DFT results

α-cristobalite SiO2(101) at a hydroxyl coverage of 4.9 nm⁻² (one OH per silanol Si), reaction O-H* + Al(acac)3 → O-Al(acac)2* + Hacac (first ligand exchange), 1.63 nm² cell
functional: r²SCAN+rVV10
remark: not checked against measurements
reactant E_ad (negative for exothermic adsorption): -1.52 eV
reaction energy from separated reactants to separated products: -0.62 eV
energy change on going from infinitely separated reactants to surface-bound products, before any desorb: -1.43 eV
volatile by-product desorption energy: 0.81 eV

Si(100)-(2×1), with one OH and one H on each dimer, and every OH on the same side of the row, etch step (*Si)2(*SiH)Si(OH) + HBr(g) → (*Si)2SiBr(OH) + *SiH2 (HBr breaking the Si-Si dimer bond), 1.18 nm² cell
functional: HSE06-D3(BJ)//r²SCAN+rVV10
remark: not checked against measurements; a proton is already shared or passed in the adsorbed state; the surface is metastable, as it has a lower form
binding energy of the reactant on the surface before reaction (negative if bound): -0.51 eV